{"formula": "tetragonal IrMoV₁₄", "sg": "P4/mmm, no. 123", "case": "Va_V (q = 0) center (site 2 of 5), 32-atom supercell", "xc": "HISS", "electronic density of states near the Fermi level (within about 0.4 eV) [states/eV per atom]": 0.882}
{"formula": "rhombohedral AlGa₃Co₈Mn₄", "sg": "R-3m, no. 166", "case": "Tl_Ga center (site 2 of 2), substitution level 1/9", "xc": "r2SCAN meta-GGA", "electronic density of states near the Fermi level (within about 0.4 eV) [states/eV per atom]": 0.814, "spin polarization ratio near the Fermi energy [%]": 0.88, "total spin moment per cell [Bohr magnetons]": 54.26, "maximum local spin moment [Bohr magnetons]": 3.091}
{"formula": "tetragonal CoFe₂", "sg": "I4/mmm, no. 139", "case": "Ni_Co center, substitution level 1/9", "xc": "r²SCAN+rVV10", "electronic density of states near the Fermi level (within about 0.4 eV) [states/eV per atom]": 0.459, "spin polarization ratio near the Fermi energy [%]": -43.13, "total spin moment per cell [Bohr magnetons]": 66.81, "maximum local spin moment [Bohr magnetons]": 2.974}
{"formula": "tetragonal NbSr₂O₄", "sg": "I4/mmm, no. 139", "case": "Zr_Nb center, substitution level 1/5", "xc": "DFT (PBEsol)", "electronic density of states near the Fermi level (within about 0.4 eV) [states/eV per atom]": 0.300}
{"formula": "Pd5Zn6", "sg": "C2/m", "xc": "HSEsol", "electronic density of states near the Fermi level (within about 0.4 eV) [states/eV per atom]": 0.238}
{"formula": "Pt6PdSn", "sg": "P4/mmm", "case": "neutral Pt vacancy (next to 4 Pd and 8 Pt), 32-atom cell", "xc": "rev-vdW-DF2", "electronic density of states near the Fermi level (within about 0.4 eV) [states/eV per atom]": 1.057}
{"formula": "cubic IrBaP", "sg": "P2₁3, no. 198", "case": "Sb_P center, substitution level 1/16", "xc": "HSE06 hybrid DFT", "electronic density of states near the Fermi level (within about 0.4 eV) [states/eV per atom]": 0.246}
{"formula": "TaWN", "sg": "P31m", "xc": "rMS-RPBEl", "electronic density of states near the Fermi level (within about 0.4 eV) [states/eV per atom]": 0.464}
{"formula": "triclinic Zn₃Ag₉La", "sg": "P-1, no. 2", "case": "v_Zn (q = 0) center (next to 10 Ag), 26-atom supercell", "xc": "HSE06 hybrid DFT", "electronic density of states near the Fermi level (within about 0.4 eV) [states/eV per atom]": 0.328}
{"formula": "tetragonal Pd₂CaGeSi", "sg": "P4/nmm, no. 129", "case": "Pd_Ca (q = 0) center, 30-atom supercell", "xc": "DFT (PBEsol)", "electronic density of states near the Fermi level (within about 0.4 eV) [states/eV per atom]": 0.467}
{"formula": "rhombohedral Bi₃Pd₂Ba", "sg": "R-3m, no. 166", "case": "Nᵢ (q = 0) center, 24-atom supercell", "xc": "TM", "electronic density of states near the Fermi level (within about 0.4 eV) [states/eV per atom]": 0.460}
{"formula": "orthorhombic Pd₃S", "sg": "Cmcm, no. 63", "case": "Br_S center, substitution level 1/8", "xc": "HSE06 hybrid DFT", "electronic density of states near the Fermi level (within about 0.4 eV) [states/eV per atom]": 0.314}